Simulation summary

Q: What does detailed balance with unit sticking on RPBE//rev-vdW-DF2 give for AlHCl2 on the Al/Ru-terminated (110) surface of RuAl (remark: the same calculation in rev-vdW-DF2 missed its lab check on binding energies; some starts fell apart, so it may be short-lived)?
A: The log10(k_des/s⁻¹) at 200 °C is -5.3, the log10(k_des/s⁻¹) at 300 °C is -1.5 and the log10(k_des/s⁻¹) at 400 °C is 1.1.

Task: estimate the detailed balance with unit sticking on r²SCAN+rVV10//rev-vdW-DF2 result for HCOOH on the (100) surface of iridium (remark: the same calculation in rev-vdW-DF2 missed its lab check on binding energies).
Answer: log10(k_des/s⁻¹) at 200 °C 5.6, log10(k_des/s⁻¹) at 300 °C 7.4 and log10(k_des/s⁻¹) at 400 °C 8.7

Q: What does detailed balance with unit sticking on rev-vdW-DF2 give for NO on the Al-terminated (100) surface of NiAl (remark: this method missed its lab check on binding energies)?
A: The log10(k_des/s⁻¹) at 200 °C is -24.9, the log10(k_des/s⁻¹) at 300 °C is -17.6 and the log10(k_des/s⁻¹) at 400 °C is -12.4.

Task: estimate the detailed balance with unit sticking on optB88-vdW//rev-vdW-DF2 result for Ti(C6H6)2 adsorbed on Si/Ti-terminated C54-TiSi2(131) (axes a < b < c) (remark: the same calculation in rev-vdW-DF2 missed its lab check on binding energies).
Answer: log10(k_des/s⁻¹) at 200 °C 1.6, log10(k_des/s⁻¹) at 300 °C 4.1 and log10(k_des/s⁻¹) at 400 °C 5.9

Q: What does detailed balance with unit sticking on optB88-vdW//rev-vdW-DF2 give for Zr(CH3O)(MeCp)2(CH3) adsorbed on Al-terminated D023-ZrAl3(110) (remark: the same calculation in rev-vdW-DF2 missed its lab check on binding energies)?
A: The log10(k_des/s⁻¹) at 200 °C is 5.2, the log10(k_des/s⁻¹) at 300 °C is 7.8 and the log10(k_des/s⁻¹) at 400 °C is 9.5.

Q: What does detailed balance with unit sticking on RPBE//rev-vdW-DF2 give for Al(N(CH3)2)I2 adsorbed on Al/Cu-terminated η2-CuAl(001) (axes b < c < a) (remark: the same calculation in rev-vdW-DF2 missed its lab check on binding energies)?
A: The log10(k_des/s⁻¹) at 200 °C is 3.9, the log10(k_des/s⁻¹) at 300 °C is 6.4 and the log10(k_des/s⁻¹) at 400 °C is 8.2.

Q: What does detailed balance with unit sticking on rev-vdW-DF2 give for CH3C(CH2)NH2 on the Co/Si-terminated (110) surface of CoSi2 (remark: this method missed its lab check on binding energies)?
A: The log10(k_des/s⁻¹) at 200 °C is 1.8, the log10(k_des/s⁻¹) at 300 °C is 4.8 and the log10(k_des/s⁻¹) at 400 °C is 6.8.

Q: What does detailed balance with unit sticking on RPBE//rev-vdW-DF2 give for AlH2Cl on the Al/Cu-terminated (101) facet of the θ phase of CuAl2 (remark: the same calculation in rev-vdW-DF2 missed its lab check on binding energies)?
A: The log10(k_des/s⁻¹) at 200 °C is 6.5, the log10(k_des/s⁻¹) at 300 °C is 8.2 and the log10(k_des/s⁻¹) at 400 °C is 9.4.